Computed values

According to r²SCAN+rVV10, a bismuth-for-lead substitution (Bi_Pb) in PbB2ZrO6 (R-3) (1 in every 7 substituted) has a net spin moment of the cell of 1 μB and a largest spin moment on one atom of 0.340 μB.
According to MEAM (force field), V8Ni (I4/mmm) has an elastic constant C44 of 68.12 GPa, a Poisson's ratio (Hill average) of 0.333, a longitudinal speed of sound in a polycrystal of 6.278 km/s, a transverse speed of sound in a polycrystal of 3.139 km/s and an elastic Debye temperature of 442.7 K.
According to HSE06, a copper-for-zinc substitution (Cu_Zn) in La5Zn2Sn (I4/mcm) (1 in every 8 substituted) has a density of states within about 0.4 eV of the Fermi level of 0.904 states/eV per atom.
At the r²SCAN level, Ba substituting for La in LaNiGa3 (I4mm) (1 in 5) shows a density of states within about 0.4 eV of the Fermi level of 0.488 states/eV per atom.